Formula & System & Method & Remark & E_B(Si 2p3/2) (adsorbate-free surface E_vac = 0, calibrated to one experimental line) [eV] & Si 2p3/2 CLS relative to the substrate component [eV] & Initial-state contribution to the Si 2p3/2 core-level shift relative to the substrate peak [eV] & Core-hole screening contribution to the Si 2p3/2 BE shift relative to the substrate signal [eV] \\
\hline
Si0.5Ge0.5(100)-2×1 with 1 ML of Cl (one on every dimer atom) & surface Si atom (bonded to Cl and 2 Ge, and to Cl of the adsorbate; 1.1 Å below the adsorbate-free surface's top heavy atom) beside reacted Cl2 (split into 2 × Cl (on Si)), coverage 0.82 per nm² & r2SCAN ΔSCF on r2SCAN+rVV10 geometries & one random arrangement of the alloy; other products may be lower & 106.84 & 1.53 & 1.26 & 0.27 \\
(2×1)-reconstructed Si(100) surface with one Si–OH and one Si–H per dimer, all Si–OH on the same side of the row & surface Si atom (bonded to O and 2 Si, and to O of the adsorbate; 1.5 Å below the adsorbate-free surface's top heavy atom) beside reacted SO2 (inserted into a surface Si-Si bond), coverage 0.85 per nm² & r2SCAN ΔSCF on r2SCAN+rVV10 geometries & its lab check passed, but had no case like this; the surface is metastable, as it has a lower form; other products may be lower & 105.34 & 1.77 & 1.07 & 0.70 \\